Calculated properties

GeBiSbTe4 in R3m, substitutional selenium impurity at the tellurium site (Se(Te)) (next to 3 Bi), 1/16 substitution / r2SCAN+rVV10 / substitution energy -0.21 eV
ordered CdS<sub>0.25</sub>Se<sub>0.5</sub>Te<sub>0.25</sub> in P3m1, In incorporated on the Cd sublattice (In<sub>Cd</sub>) (next to 1 S and 3 Se), site fraction 1/16 / PBE+D3(BJ) / substitution energy 0.73 eV
CaHgGeSb<sub>2</sub> in P-6m2, Na incorporated on the Ca sublattice (Na<sub>Ca</sub>), site fraction 1/6 / PET-MAD-S 1.6 (machine-learned potential) / substitution energy 1.11 eV
Nb, substitutional Ti (Ti<sub>Nb</sub>), site fraction 1/32 / PET-MAD-S 1.6 (machine-learned potential) / substitution energy 0.02 eV